Computed values

RhCu₂TeO₆ in P1̄, no. 2
functional: r2SCAN+U
net spin moment (with spin-orbit coupling): 0.99 μB per formula unit

Sn₂RuLa₂ in C2/m, no. 12
functional: DFT (r2SCAN)
net spin moment (with spin-orbit coupling): 0.42 μB per formula unit

BiSr₄O₇ in P2₁, no. 4
functional: DFT (r2SCAN)
net spin moment (with spin-orbit coupling): 1.00 μB per formula unit

PdW₄V₅ in P4/mmm, no. 123
functional: DFT (r2SCAN)
net spin moment (with spin-orbit coupling): 1.64 μB per formula unit

Sn₂GaY₈ in C2/m, no. 12
functional: DFT (r2SCAN)
net spin moment (with spin-orbit coupling): 0.59 μB per formula unit

Hf5RhSb2 in I4/mcm
functional: DFT (r2SCAN)
net spin moment (with spin-orbit coupling): 0.17 μB per formula unit

Pt₆Ni₅W in Immm, no. 71
functional: DFT (r2SCAN)
net spin moment (with spin-orbit coupling): 1.97 μB per formula unit

Np₅Sr₅O₁₈ in P1̄, no. 2
functional: r2SCAN+U
net spin moment (with spin-orbit coupling): 8.50 μB per formula unit